DFT results

| formula | system | theory | remark | log10 kf(200 °C) in s⁻¹ | log10 kf(300 °C) in s⁻¹ | log10 kf(400 °C) in s⁻¹ | 300 °C reverse rate constant per site at unit coverages, log10(k/s⁻¹) |
|---|---|---|---|---|---|---|---|
| acac* → CH₃C(O)CHC(CH₂)O* + H* on the Mo(321) surface | acac: acetylacetonate | harmonic transition-state theory on r²SCAN+rVV10//rev-vdW-DF2 | the same calculation in rev-vdW-DF2 missed its lab check on barriers | 10.1 | 10.6 | 11.0 | 3.2 |